Computed values

We ran rev-vdW-DF2 on the transition state for N diffusion into Mo(110) (N at 1.8 at./nm², between its strongest binding sites on the surface and within 2.15 Å below it) and found that its largest atomic displacement in the host lattice is 0.52 Å and its deformation energy E$_{def}$ of the host lattice is 1.24 eV.
When S_N substitutional defect at the 180° DW on (10$\bar{1}$0) in wz-AlN (inversion domain boundary of zigzag IDB* type, charge state +1, wall area per defect 93 Å², wall advancing as a flat plane) is calculated with r²SCAN on r²SCAN+rVV10 geometries (remark: not checked against measurements), the clean-wall barrier for an equal wall area is 3.110 eV.
We ran GGA-PBEsol on a single H adatom on bare rutile TiO2(110) (remark: not checked against measurements; depends on the slab's thickness) and found that its adsorption energy relative to the free atom (negative = bound) is -2.796 eV.
When an adlayer of NO on Ni(111) (0.85 nm² cell) is calculated with RPBE//rev-vdW-DF2 (remark: not checked against measurements; a forced packing, past saturation), the mean adsorption energy per adsorbate at 16.5 per nm² (negative values mean binding) is -0.83 eV.
We ran LAK + Landauer transport on the fcc Cu(111) / hcp Ru(10-10) junction (listed from the bottom up, matched at 10:5 surface cells, strained by up to 1.8%, each crystal's close-packed rows turned from the last one's by 19°) (remark: the same calculation in r2SCAN missed its lab check; an idealized interface) and found that its RA is 1.03 fΩ m², its average probability that an electron coming from the lower Cu is reflected is 50.7 %, its average reflection probability R for electrons incident from the upper Ru side is 61.9 % and its areal Landauer conductance is 0.5481 ×10¹⁵ S/m².
We ran r²SCAN+rVV10 on an isolated slab with 2 metal-atom layers built from bulk P21/c HfO$_{2}$ in the (100) orientation (adsorbate-free) (remark: not checked against measurements) and found that its vertical distance from cation layer 1 to cation layer 2, counted from the surface and averaged over the upper and lower faces is 2.085 Å.
We ran DD-PBE0 on HSE06 geometries on F on O's site in monoclinic ZrO2 in P21/c (charge 0, spin 1/2, on the O site with 3 Zr at a mean 2.09 Å, about C1 symmetry, nucleus: Zr with 6 O at 2.09 to 2.29 Å and 1 F at 2.22 Å, with the most spin) and found that its integrated spin magnetization in the atom's Voronoi volume is 0.323 electrons.
When the gas-phase reaction SnCl2(NH2)2 → SnCl(NH2)2 + Cl is calculated with CCSD(T)//PBE0-D3(BJ), the bond strength as the dissociation enthalpy at T = 298 K is 367.7 kJ/mol.